DFT results

MoSi (P2₁3), Bi replacing Si (Bi_Si), dopant: Bi, 25% | DFT (r2SCAN) | cell parameter a: 5.043 Å | mean dopant-site bond length (CN = 13): 2.968 Å | change in cell volume per atom: 11.57 %
GaLi₂PTe (P4/mmm) | DFT-PBEsol | cell parameter a: 3.569 Å | lattice constant c: 7.692 Å
stannite ZnCu₂GeTe₄, Ga replacing Zn (Ga_Zn), 1 of 4 replaced | DFT (r2SCAN) | cell parameter a: 6.064 Å | lattice constant c: 11.95 Å | mean dopant-site bond length (CN = 4): 2.663 Å | change in cell volume per atom: 0.914 %
Al₃Ga₄Sb₇ (Cm) | DFT-PBEsol | cell parameter a: 7.519 Å | length of lattice vector b: 4.341 Å | lattice constant c: 24.91 Å
Ir₂Si₃ (P3̄m1), Al replacing Si (Al_Si) (6-fold site), 1 of 18 replaced | DFT-PBE | cell parameter a: 4.061 Å | lattice constant c: 5.204 Å | mean dopant-site bond length (CN = 6): 2.567 Å | change in cell volume per atom: 0.175 %
AlP (I4̄m2), Pb replacing Al (Pb_Al), biaxial ε_∥ = -0.8% on (001), 12.5% Pb | DFT-PBE | cell parameter a: 3.866 Å | lattice constant c: 5.726 Å | mean dopant-site bond length (CN = 4): 2.623 Å | change in cell volume per atom: 3.269 %
In3Ga2AsSb4 (R3m) | DFT-PBE | cell parameter a: 4.515 Å | lattice constant c: 55.27 Å | theoretical density: 5.340 g/cc | average nearest-neighbor distance: 2.705 Å | shortest interatomic distance: 2.499 Å
Al₃Ga₄As₇ (Cm), Ge replacing Al (Ge_Al) (site 2 of 3), 1 of 6 replaced | DFT-PBE | cell parameter a: 17.77 Å | length of lattice vector b: 4.093 Å | lattice constant c: 10.00 Å | mean dopant-site bond length (CN = 4): 2.551 Å | change in cell volume per atom: 1.210 %
CuSrP (P6₃/mmc), Sn replacing P (Sn_P), 1 of 8 replaced | DFT (r2SCAN) | cell parameter a: 4.142 Å | lattice constant c: 8.671 Å | mean dopant-site bond length (CN = 3): 2.552 Å | change in cell volume per atom: 3.767 %
SiO₂ (Pna2₁) | DFT-PBE | cell parameter a: 5.133 Å | length of lattice vector b: 7.114 Å | lattice constant c: 5.084 Å | theoretical density: 2.150 g/cc | average nearest-neighbor distance: 1.625 Å | shortest interatomic distance: 1.625 Å [lab value: SiO2 (α-tridymite): density = 2.27 g/cm³ (298 K)]
TaMoSe4 (P-6m2), As substituting for Se (next to 3 Mo), 1 in 16 | PBE+D3(BJ) | cell parameter a: 3.357 Å | lattice constant c: 12.48 Å | mean dopant-site bond length (CN = 3): 2.545 Å | change in cell volume per atom: -1.014 %
In4SnS8 (R3m) | DFT-PBEsol | cell parameter a: 7.540 Å | lattice constant c: 18.43 Å
WGeSi (Cmmm) | DFT-PBEsol | cell parameter a: 4.609 Å | length of lattice vector b: 8.000 Å | lattice constant c: 4.606 Å
AuRb₃O₂ (R3̄c), Cd replacing Au (Cd_Au), 1 of 4 replaced | DFT-PBE | cell parameter a: 8.476 Å | lattice constant c: 15.78 Å | mean dopant-site bond length (CN = 2): 2.104 Å | change in cell volume per atom: 3.671 %
potarite (PdHg) (P4/mmm), Al substituting for Hg, 1 in 16 | DFT-PBEsol | cell parameter a: 3.016 Å | lattice constant c: 3.721 Å | mean dopant-site bond length (CN = 12): 2.816 Å | change in cell volume per atom: -0.894 %
Cr₂MoNbN₂ (P4mm) | DFT-PBE | cell parameter a: 2.999 Å | lattice constant c: 7.309 Å | theoretical density: 8.105 g/cc | average nearest-neighbor distance: 2.045 Å | shortest interatomic distance: 1.956 Å